tetragonal Cs$_{2}$AuHCl$_{6}$ in I4/mmm by r2SCAN+rVV10 -> volume per atom 28 Å^3/atom
Sr3Ni4Cu2P6 in Immm by DFT-r2SCAN -> volume per atom 17 Å^3/atom
orthorhombic Ti$_{5}$Pd$_{6}$Al in Immm by DFT-r2SCAN -> volume per atom 15 Å^3/atom
rhombohedral BaCuAl$_{2}$ in R3m by DFT-r2SCAN -> volume per atom 25 Å^3/atom
monoclinic AgSeBr$_{4}$ in C2/c by r2SCAN+rVV10 -> volume per atom 29 Å^3/atom
Zr5CuSn3 in P63/mcm by DFT-r2SCAN -> volume per atom 21 Å^3/atom
trigonal LiPbCrCl$_{6}$ in P-31c by r2SCAN+U -> volume per atom 24 Å^3/atom
trigonal RbKIrF$_{6}$ in P312 by DFT-r2SCAN -> volume per atom 20 Å^3/atom
monoclinic Cs$_{3}$KAu$_{2}$Sb$_{2}$ in Pm by r2SCAN+rVV10 -> volume per atom 39 Å^3/atom
tetragonal HfNbPd in P4/nmm by DFT-r2SCAN -> volume per atom 18 Å^3/atom
rhombohedral YPt$_{3}$Al$_{9}$ in R32 by DFT-r2SCAN -> volume per atom 18 Å^3/atom
tetragonal NbGaSb in P4/nmm by DFT-r2SCAN -> volume per atom 19 Å^3/atom